Calculated properties

With GAM, we obtain for Cd2HgZnTe4 in P-4m2 (remark: doubtful: the gap is so narrow that the bands may be crossed or inverted) a calculated electronic band gap of 0.12 eV.

Calculations on SnC2N2O2 in P-1, no. 2 with rVV10 (remark: without LO-TO splitting) yield a highest-frequency Γ mode without LO–TO splitting of 2202 1/cm.

With PET-MAD-S 1.6 (machine-learned potential), we obtain for CaMgS2 in P4/mmm, no. 123 (ε_biax = +1.2% in the (001) plane) a strain energy of 2.793 meV per atom and a ⟨σ∥⟩ (tension positive) of 1.757 GPa.

Calculations on Ti5W in P-1, no. 2 with hybrid DFT (HSE06) yield a lowest zone-centre optic mode frequency (negative when imaginary) of 115.0 1/cm.

Calculations on La5YO9 in P3m1 with PET-OMAD-S+D3(BJ) (machine-learned potential) (remark: doubtful: it relaxed to a cell whose proportions differ from the given one's by over 8%) yield a lowest zone-centre optic mode frequency (negative when imaginary) of 62.58 1/cm.

Calculations on ordered In0.5Al1.5NSb in Cm, no. 8 with DFT-PBEsol yield a cell volume per atom of 19.9 A^3/atom.

With DFT (r2SCAN), we obtain for ordered NiSn1.25Ge0.75 in P-43m, no. 215 (ε_[001] = +1.6%, uniaxial) a strain energy of 1.780 meV per atom and a uniaxial stress (tension positive) of 1.993 GPa.

Calculations on Sr2PtPd3 in R-3m, no. 166 (ε_biax = +0.8% in the (10-10) plane) with DFT (r2SCAN) yield a c-axis lattice parameter of 13.66 Å, a theoretical density of 9.411 g/cm³, an average nearest-neighbor distance ⟨dNN⟩ of 2.922 Å, a shortest bond length from Sr to its first coordination sphere of 3.225 Å, a longest Sr–X distance (X = first-shell neighbor) of 3.432 Å and a (10-10) out-of-plane strain of -0.743 %.